Computed values

r²SCAN+U shifted to the HSE06 gap run on Na2Mn(SO4)2·4H2O (P21/c) finished: index of refraction at 589 nm for light polarized 38° from the c-axis = 1.53, index of refraction at 47° to the a-axis for a wavelength of 589 nm = 1.54, n (E ∥ b, λ = 589 nm) = 1.54
r²SCAN run on tetragonal Zr4Au3In (P4/mmm) finished: n(In 5p) per atom summed over filled states = 2.5, centre of gravity of the occupied In 5p states with respect to the Fermi energy = -2.61 eV